{"compound": "Y2WO6", "space_group": "Cmce", "experiment": "Y2WO6 (P2/c): formation enthalpy -2929 kJ/mol", "method": "rSCAN", "remark": "doubtful: it includes the strain energy of another functional's geometry", "E_f [eV atom⁻¹]": -3.20}
{"compound": "In4ScYN6", "space_group": "Cm", "method": "PET-OMAD-S (machine-learned potential)", "E_f [eV atom⁻¹]": -0.57}
{"compound": "TiAlO3", "space_group": "R3c", "method": "PBEsol", "E_f [eV atom⁻¹]": -2.93}
{"compound": "aluminum niobate", "space_group": "Cmmm", "method": "PBE", "E_f [eV atom⁻¹]": -2.75}